{"compound": "SrCuOSe", "space_group": "Cmcm, #63", "method": "r²SCAN+rVV10", "volume [A^3/atom]": 20.0}